Task: estimate the r2SCAN+rVV10 result for the band of the rock of CH3 bonded to Si (mixed with the antisymmetric Si-C stretch of CH3 bonded to Si; the 3rd highest in wavenumber of 3 such; one mode per cell) at the reacting site after the step O-H* + SiMe3(OMe) → O-SiMe2(OMe)* + CH4 on amorphous SiO$_{2}$ with 4.1 OH/nm² (A$_{cell}$ = 1.5 nm²) (remark: not checked against measurements; one small patch, and a learned potential made the glass; the product may have lower forms).
Answer: per-cell infrared absorption intensity for light polarized normal to the surface 3.0 km/mol

Task: estimate the GGA-PBEsol result for the band of the As-H stretch of AsH2 bonded to Ge (2 modes per cell) at the reacting site after the step AsH3(g) → AsH2* + H* (at the two atoms of one dimer (bare Ge and bare Ge)) on clean Si(001)-2×1, with its top two layers of Ge (2.4 nm² cell) (remark: not checked against measurements; the product may have lower forms).
Answer: per-cell infrared absorption intensity for light polarized normal to the surface 3.9 km/mol

Task: estimate the r2SCAN+rVV10 result for the band of the antisymmetric N-H stretch of NH2 bonded to Si (the higher in wavenumber of 2 such; one mode per cell) at the reacting site after the step N-H* + SiMe3(NMe2) → N-SiMe3* + HNMe2 on amorphous Si$_{3}$N$_{4}$ with 4.3 NH$_{2}$/nm² and 4.3 NH/nm² (A$_{cell}$ = 1.2 nm²) (remark: not checked against measurements; one small patch, and a learned potential made the glass; the product may have lower forms).
Answer: per-cell infrared absorption intensity for light polarized normal to the surface 1.9 km/mol